First-principles data

crystal; space group; case; method; remark; result
rutile MgF2; P42/mnm; Fe on Mg's site; r2SCAN meta-GGA; this charge state isn't settled; Bader charge on Fe for defect charge state q = +2 2.22 e
CuAu-I GaAlAs2; -; Fe_Ga, chemically ordered alloy; r2SCAN meta-GGA; -; "Bader charge on Fe for defect charge state q = 0 0.86 e; Bader charge on Fe for defect charge state q = -1 0.75 e"
monoclinic HfO2; P21/c, monoclinic; Fe_i; r2SCAN meta-GGA; this charge state isn't settled; "Bader charge on Fe for defect charge state q = +2 1.16 e; Bader charge on Fe for defect charge state q = +1 0.90 e"
low quartz (SiO2); -; Fe_Si; r2SCAN meta-GGA; -; "Bader charge on Fe for defect charge state q = +1 1.98 e; Bader charge on Fe for defect charge state q = 0 1.94 e; Bader charge on Fe for defect charge state q = -1 1.87 e; Bader charge on Fe for defect charge state q = -2 1.42 e"